Simulation summary

## AgHgNaO2 (I4mm, No. 107), at 5 GPa
DFT (PBEsol) results
volume: 14.3 Å³/atom